compound & symmetry & case & theory & remark & result \\
\hline
reaction Ir(EtCp)(cod)* → Ir(cod)* + (EtCp)* on Ir(211) precovered with 5.5 H per nm² & - & 1.82 nm² cell, cod: 1,5-cyclooctadiene & harmonic transition-state theory on rev-vdW-DF2 & this method missed its lab check on clean surfaces' barriers; the barrier may be far too high, as the path may not begin at the reactant's lowest pose; any barrier to entering the layer is left out; DFT didn't follow the whole path; may be too fast, as any rise to the separated fragments isn't counted & base-10 logarithm of the reaction probability per incident gas molecule at 300 °C, if not blocked by the layer -0.7 \\
amorphous indium zinc oxide with an atomic In:Zn ratio of 1:3 & - & In atom (bonded to 5 O; 3.41 Å from the defect) at interstitial H (charge -1; as a hydroxyl; nearest metals Zn at 2.5 Å, Zn at 2.6 Å, Zn at 2.7 Å, Zn at 2.7 Å and Zn at 2.8 Å) & LAK on r2SCAN geometries & such values missed their lab check, which had only other elements; a learned potential made the glass; it may ionize in a larger cell; metals trap two of the electrons, and in HSE06 such forms are almost never as stable as charge +1; includes a lasting rearrangement of the glass & indium-115 quadrupolar coupling C_Q 234 MHz \\
nitrided SiO2 on the polar faces of 4H-SiC & - & C atom (bonded to 1 H at 1.10 Å and 3 Si at 1.90 to 2.15 Å; 2.2 Å from the defect's centre; 0.9 Å into the amorphous SiO2 from the interface at the Si face (0001) of 4H-SiC) at an O vacancy (charge +1; spin moment 1 μB; 2.0 Å into the amorphous SiO2 from the interface at the Si face (0001) of 4H-SiC) in a stack & PBEsol ΔSCF on HSE06 geometries & atoms' shifts narrowly missed their lab check; one small model of the interface; atoms move off their sites; the carrier is trapped on other atoms nearby; includes this model's interface dipole & ΔE_init(C 1s) relative to the mean binding energy inside defect-free 4H-SiC 0.81 eV; screening contribution to the C 1s binding-energy shift, referenced to the average peak position inside the 4H-SiC without the defect -0.08 eV \\
α-cristobalite SiO2(101) slab bearing 4.9 single silanols (≡Si-OH) per square nanometer of surface & - & band of the Hf-O stretch of OH bonded to Hf (mixed with the bend of OH bonded to Hf; the 2nd highest in wavenumber of 3 such; one mode per cell) at the reacting site before the step Hf-O-H* + AlMe3 → Hf-O-AlMe2* + CH4 (earlier: HfCl4 binds at O-H and loses Cl as HCl, then H2O replaces the grafted group's Cl with OH, releasing HCl (three times)), 1.6 nm² cell & rev-vdW-DF2 & - & average length of the bonds undergoing the stretching vibration 1.998 Å \\
In-Ga-Zn oxide (amorphous, 2:3:1 metal atomic ratio) & - & O atom (bonded to 1 In and 2 Ga; 2.69 Å from the defect) at an O vacancy holding one H (charge +1; as H on metal; the missing O was bonded to 2 Ga and 1 Zn; nearest metals Ga at 1.7 Å, Zn at 2.2 Å, Ga at 2.2 Å, Zn at 2.8 Å and Ga at 3.2 Å) & DFT (r2SCAN) & not checked against measurements; a learned potential made the glass; includes a lasting rearrangement of the glass; without the cell's charged background, about 0.2 eV higher per unit of positive charge; with the core hole its sign may differ & initial-state chemical shift of the O 1s binding energy from its mean in the defect-free film 0.30 eV; initial-state O 1s core-level binding energy shift relative to the same atom in the defect-free structure -0.09 eV \\
hexagonal La2O3 & No. 164 & carbon-on-lanthanum substitution (CLa), net spin 1 μB at charge -4 and 0 μB at charge -5 & DD-r2SCAN & the same atoms are lower as another defect; an unsure charge correction; such values missed their lab check & Franck–Condon shift dFC in charge state -4, from the geometry of charge state -5 1.05 eV; S (q = -4, from the q = -5 geometry) 49; effective mode energy in charge state -4, one-dimensional -4/-5 configuration coordinate 17 meV; Franck–Condon shift dFC in charge state -5, from the geometry of charge state -4 1.01 eV; S (q = -5, from the q = -4 geometry) 36; effective mode energy in charge state -5, one-dimensional -4/-5 configuration coordinate 22 meV \\
interfacial Pd in the Rh(111)/Al2O3(0001) coincidence interface (alpha polymorph of Al2O3, Al-terminated) & - & one solute atom per 0.75 nm², matched at 3:1 surface cells, rotated by 30°, Al2O3 strained by -2.2% and -2.2% & DFT (r2SCAN) & this method missed its lab check; an idealized interface, with no sites tried inside the Al2O3; the cell's two interfaces act on each other across the thin layer; the host has moments that may be an artifact & ΔW_sep per solute atom (Rice-Wang), solute on the Rh fracture surface, negative for embrittlement -0.27 eV; change in work of separation per unit area (solute on the Rh fracture surface) -0.06 J/m2 \\
solid Sr(C14H23)2(thf) (C14H23 has SMILES CC(C)c1cc(C(C)C)c(C(C)C)[cH-]1) & - & molecular crystal, space group C2/c, 2 formula units per primitive cell & r2SCAN-D4//rev-vdW-DF2 & the same calculation in rev-vdW-DF2 missed its lab check on differences between like compounds; melting and decomposition are ignored; this method overstates metal-organics' vapor pressures, on average over tenfold & log10 VP (Pa, 25 °C) -7.0; log10 VP (Pa, 200 °C) 2.9; log10 VP (Pa, 250 °C) 4.5; log10 VP (Pa, 300 °C) 5.8; sublimation temperature at 1 Torr vapor pressure 452 K \\
precursor complex in the gas-phase ligand metathesis of MoHCl3 with BH3 giving MoH2Cl2 and BH2Cl & - & triplet & ωB97X-D3(BJ) & - & separation of the boron and chlorine atoms between which the reaction forms a bond 3.54 Å; Mayer bond order of the B–Cl bond formed in the reaction 0.00 \\
In-Ga-Zn oxide (amorphous, 4:2:3 metal atomic ratio) & - & O atom (of a hydroxyl; neighbours Zn at 1.97 Å (which has 4 O), In at 2.11 Å (5 O); H at 0.967 Å; 0.97 Å from the defect) at interstitial H (charge +1; as a hydroxyl; nearest metals Zn at 2.5 Å, In at 2.6 Å, Ga at 2.6 Å, In at 3.3 Å and Ga at 3.4 Å), 1 eV broadening, energy scale calibrated to ZnO's measured peak & LAK with a full core hole on r2SCAN geometries & not checked against measurements; a learned potential made the glass; includes a lasting rearrangement of the glass & O K-edge absorption cross section at the 1st of 2 peaks 1.25 Mb; O K-edge XAS peak cross-section (peak 2 of 2) 0.55 Mb \\
H interstitial near where Al2SiO5 meets the (0001) face of GaN & - & 0.3 Å into the GaN from interface 2, the N face, (000-1), of GaN against Al2SiO5, bonded to 1 N at charge +1, bonded to 1 Si at charge -1 & DFT (r2SCAN) & one site in one model; the H stays a proton, with its electrons on the stack's own atoms; the same calculation in HSE06 missed its lab check & effective correlation energy U_eff at charge state 0 -1.33 eV \\
amorphous In-Ga oxide (In:Ga = 1:2) & - & Ga atom (bonded to 4 O; 3.55 Å from the defect) at an O vacancy (charge +2; the missing O was bonded to 2 In and 1 Ga; nearest metals Ga at 2.2 Å, In at 2.5 Å, Ga at 2.5 Å, In at 2.9 Å and In at 3.5 Å) & DFT (r2SCAN) & such values missed their lab check; a learned potential made the glass & nuclear quadrupole coupling constant C_Q of ⁷¹Ga 18.4 MHz; quadrupole asymmetry parameter η 0.61 \\
ordered Hf0.5Zr0.5O2 & No. 7 & lanthanum-on-hafnium substitution (LaHf), polar orthorhombic phase, Hf and Zr in alternate (001) planes, charge +1, spin 1, about C1 symmetry, nucleus: Zr with 7 O at 2.03 to 2.28 Å, 8.3 Å from the atom with the most spin & hybrid DFT (HSE06) & a lower, rearranged state exists; the defect's images may have set the spin's place & quadrupolar coupling constant of ⁹¹Zr 23.9 MHz; η 0.54; Voronoi spin population of the atom 0.008 electrons; spin-up minus spin-down s occupation in the atom's PAW sphere 0.002 electrons; spin-up minus spin-down p occupation in the atom's PAW sphere 0.003 electrons; atomic d spin population ρd (PAW sphere) 0.002 electrons \\
zinc-blende BAs & - & interstitial molybdenum (Mo_i), neutral, 1e20 defects/cm³ & r2SCAN + T-matrix and Boltzmann transport & this method missed its lab check & average phonon-defect scattering rate at 1.5 THz 2.5 ns⁻¹; average phonon-defect scattering rate at 2 THz 12 ns⁻¹; average phonon-defect scattering rate at 3 THz 330 ns⁻¹; average phonon-defect scattering rate at 4 THz 120 ns⁻¹; average phonon-defect scattering rate at 6 THz 140 ns⁻¹; average phonon-defect scattering rate at 8 THz 140 ns⁻¹ \\
InGaZnO4 & P2/m & N on O's site next to Sn on Ga's site, with its cations ordered, on the O site with 2 Ga + 2 Zn neighbours at a mean 2.03 Å, net spin 1 μB at charge +3 and 0 μB at charge +2 & DFT (r2SCAN) & one charge is never the lowest (negative U); the pair isn't bound at some charges; one charge would lose its carrier to a band; such energies were too low in their lab check & vertical emission energy for recombination of a conduction band electron with the defect in charge state +3 0.96 eV; Franck-Condon photoionization energy for hole release from charge +3 0.83 eV \\
amorphous indium gallium oxide with an atomic In:Ga ratio of 2:1 & - & In atom (bonded to 6 O at 2.09 to 2.40 Å), defect-free, quenched sample 3 & HSE06 on r2SCAN geometries & such values missed their lab check, which had only other elements; a learned potential made the glass & indium-115 quadrupolar coupling C_Q -188 MHz \\
the reaction AlH(CH3)2Cl* → AlH(CH3)2* + Cl* on Al-terminated NiAl(100) & - & - & harmonic transition-state theory on rev-vdW-DF2 & this method missed its lab check on barriers & base-10 logarithm of the per-site reverse rate constant in s⁻¹ at 300 °C and unit coverages 8.3 \\
elementary step BHCl* + * → BCl* + H* on Rh(100) & - & - & r2SCAN+rVV10//rev-vdW-DF2 & not checked against measurements & ΔE_rxn (species adsorbed separately) -0.99 eV \\
Ruddlesden-Popper Sr4Ti3O10 with 1 La for Sr and 1 Na for Sr in 2 formula units & - & lowest arrangement found, stress-free, space group P1, the ideal Ruddlesden-Popper cell's axes a ≤ b, single domain at 0 K and fixed strain & DFT (LDA) & the same calculation in r2SCAN+rVV10 missed its lab check; the Ruddlesden-Popper cell can't hold tilts that may lower it; the cell is polar, so this may be a frozen ferroelectric's response & avg. static dielectric constant κ 88.1; total (electronic + ionic) dielectric constant along a 110; b-axis static k value 128; static permittivity parallel to the c axis 26.0 \\
wurtzite ZnO & No. 186 & aluminum–copper defect pair (AlZn–CuZn), charge +1, spin 1/2, about Cs symmetry, nucleus: O with 1 Cu at 1.92 Å and 3 Zn at 1.99 Å, 1.92 Å from the atom with the most spin & DD-PBE0 on HSE06 geometries & - & a_iso(¹⁷O) -36.0 MHz; ¹⁷O dipolar hyperfine coupling T (A∥ = a_iso + 2T) -15.9 MHz; e²qQ/h for ¹⁷O -1.83 MHz; Voronoi spin population of the atom 0.089 electrons \\
scission of surface-bound Ru(CH2CHCHCH2)(CO)3 into surface-bound Ru(CH2CHCHCH2)(CO)2 and CO on Ru(0001) predosed with H to 10.1 atoms/nm² & - & 1.59 nm² cell & harmonic transition-state theory on optB88-vdW//rev-vdW-DF2 & the same calculation in rev-vdW-DF2 missed its lab check on clean surfaces' barriers; the search may have missed a lower arrangement of the layer; may be too fast, as any rise to the separated fragments isn't counted & base-10 logarithm of the reaction probability per incident gas molecule at 300 °C, if not blocked by the layer 0.0 \\
bixbyite In2O3 & Ia-3 & Ag on In's site, on the In site with 6 O neighbours at a mean 2.19 Å, net spin 1 μB at charge +1 and 0 μB at charge 0, in a metastable form at charge +1 & DD-r2SCAN + one-dimensional multiphonon theory with HSE06 coupling & the host also self-traps holes; such values missed their lab check badly, and real capture can be far faster & direct MPE hole capture cross section at 300 K (initial charge 0) 2.5e-16 cm² \\
surface reaction Ni(CH2CHCH2)2* → Ni(CH2CHCH2)(CH2CCH2)* + H* over Si-terminated NiSi2(111) with a preadsorbed H density of 7.8 per nm² & - & 1.15 nm² cell & harmonic transition-state theory on optB88-vdW//rev-vdW-DF2 & the same calculation in rev-vdW-DF2 missed its lab check on clean surfaces' barriers; the layer rearranges into a higher form than its reference, and a lower one may exist; the barrier may be too low, as DFT didn't follow the whole path; may be too fast, as any rise to the separated fragments isn't counted & log10 of the forward rate constant in s⁻¹ at 200 °C -0.8; log10 of the forward rate constant in s⁻¹ at 300 °C 1.8; log10 of the forward rate constant in s⁻¹ at 400 °C 3.6; base-10 logarithm of the reaction probability per incident gas molecule at 300 °C, if not blocked by the layer -3.9 \\
In-Ga-Zn oxide (amorphous, 3:2:1 metal atomic ratio) & - & O atom (bonded to 3 In and 1 Ga at 1.92 to 2.40 Å), defect-free, quenched sample 6 & DFT (r2SCAN) & such values missed their lab check; a learned potential made the glass & NQCC C_Q for ¹⁷O 3.24 MHz; quadrupole asymmetry parameter η 0.68 \\
Ta(CH3)3Cl2 + N2H4 → Ta(NH2NH)(CH3)3Cl + HCl (gas-phase protonolysis) & - & - & PBE0-D3(BJ) on a saddle from the learned potential OrbMol-v2 & not checked against measurements; DFT didn't confirm this saddle & ΔEel(separated reactants → TS) for step 1 of 2 on the singlet potential energy surface -13.6 kJ/mol \\
solution-phase process SiF3(N(CH3)2) + H2O → CH3(NHCH3) + SiF3(OH) (solvent: water) & - & undissociated molecules at 1 mol/L in pure water, no explicit solvent & ωB97M-V/SMD//B3LYP-D4 & checked against only a few measurements & free energy of reaction ΔGr (T = 25 °C) -48.0 kJ/mol; electronic reaction energy ΔE -35.3 kJ/mol \\
oxidative-addition intermediate for Ru(CO)3(g) + GeH4(g) → RuH(GeH3)(CO)3(g) & - & singlet, with both the old and the new bonds & PBE0-D3(BJ)//ωB97X-D3(BJ) (ωB97X-V for some structures) & not checked against measurements & ΔH(298 K) relative to separated reactants -121.7 kJ/mol \\
gas-phase oxidative addition Rh(EtCp) + H2O → RhH(EtCp)(OH) & - & - & PBE0-D3(BJ)//ωB97X-D3(BJ) & the same calculation in ωB97M-V missed its lab check on activation energies & ΔH‡ (298 K, triplet path, vs. separated reactants) 34.4 kJ/mol \\
amorphous phase of GeS2 & - & reaction S-S + NH3 → S-NH2 + H-S of one molecule with one S-S bond, at one 2.02 Å bond picked as typical, with the attacked S bonded to 1 S and 1 Ge, and the leaving S to 1 S and 1 Ge at an angle of 105° to the bond & PBE0-D3(BJ) on r2SCAN+rVV10 geometries & barely checked against measurements; a learned potential made the glass; probably about 0.2 eV too low, to judge by coupled cluster on molecules; the highest of 2 saddles & E(TS) − E(free molecule) − E(empty glass) 2.46 eV; activation energy Ea from the lowest-energy pre-reaction state at the bond 2.81 eV \\
gaseous Ge2 & - & name: digermanium & G0W0@ωB97X-D3(BJ)//ωB97X-D3(BJ) & not checked against measurements & binding energy of occupied level 7 counted down from the HOMO, degenerate levels counted once 17.5 eV \\
amorphous La2Hf2O7 & - & reaction La-O + HF → La-F + H-O of one molecule with one La-O bond, at one 2.4 Å bond picked as typical, with the attacked La bonded to 7 O, and the leaving O to 1 Hf and 2 La at angles of 100° and 106° to the bond, in the product & r2SCAN+rVV10 & a learned potential made the glass; other bonds change too; the molecule falls apart with no barrier; the attacked bond doesn't fully break & La–O distance for the scissile bond (attacked to departing atom) 2.52 Å; interatomic distance from the attacked La center to the F of the reacting molecule 2.42 Å; internuclear distance r from the transferred H to the F of the attacking molecule 2.54 Å; distance d(O–H) between the leaving and transferred atoms 1.04 Å \\
amorphous phase of MgSiO3 & - & reaction Mg-O + H2 → Mg-H + H-O of one molecule with one Mg-O bond, at one 2.03 Å bond picked as typical, with the attacked Mg bonded to 5 O, and the leaving O to 1 Si and 2 Mg at angles of 121° and 124° to the bond & r2SCAN+rVV10 & a learned potential made the glass & theoretical Γ-point band gap of the cell before the molecule is introduced 4.24 eV; theoretical reactant-state energy gap of the cell at the Gamma point (molecule alongside) 4.28 eV; theoretical transition-state band gap at Γ 3.92 eV; theoretical product-state energy gap of the cell at the Gamma point 3.85 eV \\